Simulation summary

At the optB88-vdW level, the tetragonal ordered Y2Si0.5Ge0.5S(100) surface [#119] (14.1 Å film) shows an E_vac − EF of 3.92 eV.
At the HSE06 hybrid DFT level, the tetragonal AlPd2ScSr(100) surface [#119] (6.4 Å film) shows an E_vac − EF of 3.51 eV.
According to GAM, the (101) surface of Ta4Pt5Zn [P4/mmm] (11.1 Å film) has an E_vac − EF of 4.30 eV.
According to DFT (PBEsol), the (100) surface of Mg7In2Ga2 [C2/m] (6.8 Å film) has an E_vac − EF of 3.84 eV.
According to v2-sregTM, the (010) surface of Hf3NbCN2 [Imm2] (11.3 Å film) has an E_vac − EF of 3.24 eV.
According to DFT-LDA, the tetragonal GaAgPd2(110) surface [#123] (8.2 Å film) has an E_vac − EF of 4.84 eV.
According to HSE12, a sheet of IrSnS4 [C2/m] (4 layers) has an E_vac − EF of 6.92 eV.
According to r²SCAN+SOC, the (100) surface of Zr2Sn [Pnma] (5.9 Å film) has an E_vac − EF of 3.82 eV.
According to N12, the tetragonal Cu4YAs2(100) surface [#136] (11.0 Å film) has an E_vac − EF of 4.26 eV.
At the r²SCAN+rVV10 level, the monoclinic Ni6CoFe3(010) surface [#11] (6.0 Å film) shows an E_vac − EF of 5.01 eV.
According to rMS-RPBEl, a (10-10)-oriented film of InPdPtLa (about 8 Å thick, with Lu for the outermost La) has an E_vac − EF of 3.75 eV.
At the vdW-DF-C09 level, the hexagonal Nb3Se4(0001) surface [#176] (5.1 Å film) (remark: doubtful) shows an E_vac − EF of 4.34 eV.
According to DFT (PBEsol), a (100) film of Fe2Pt2Ni5 (about 12 Å thick (on the ordered crystal's own axes), with Mn for the outermost Ni) has an E_vac − EF of 4.96 eV.
According to HSE06 hybrid DFT, the monoclinic Sn2In2Mg5(001) surface [#12] (18.5 Å film) has an E_vac − EF of 3.66 eV.
According to r2SCAN meta-GGA, the cubic Bi3Ba(111) surface [#221] (8.8 Å film) has an E_vac − EF of 3.39 eV.
According to HSE06 hybrid DFT, the (100) surface of RuRh4Pt4 [I4/mmm] (8.2 Å film) has an E_vac − EF of 4.53 eV.
At the TM level, the tetragonal ZnSc2(100) surface [#139] (9.8 Å film) shows an E_vac − EF of 3.39 eV.
According to DFT-LDA, the orthorhombic Al2Ti(100) surface [#59] (6.2 Å film) has an E_vac − EF of 3.89 eV.
According to r²SCAN+SOC, the hexagonal SnPtLu(10-10) surface [#189] (12.8 Å film) has an E_vac − EF of 3.61 eV.
According to optB88-vdW, the monoclinic Y6As5Bi(010) surface [#12] (18.6 Å film) has an E_vac − EF of 3.89 eV.
At the HSE06 hybrid DFT level, the hexagonal Sn3NiPd2La3(10-10) surface [#189] (6.6 Å film) shows an E_vac − EF of 2.61 eV.
At the vdW-DF-C09 level, a (10-10)-oriented film of Pt2RuSc3 (about 12 Å thick ({211} on the underlying cubic axes), with Pd for the outermost Pt) shows an E_vac − EF of 3.09 eV.
According to HSE06 hybrid DFT, the tetragonal SnAlMg4(101) surface [#123] (7.7 Å film) (remark: doubtful) has an E_vac − EF of 3.46 eV.
At the vdW-DF3-opt2 level, the tetragonal PtIr(100) surface [#129] (8.2 Å film) shows an E_vac − EF of 5.50 eV.